A two-dimensional (2D) nanosheet of WSe2 was studied in PBE0@PBE, where its theoretical band gap equals 2.92 eV.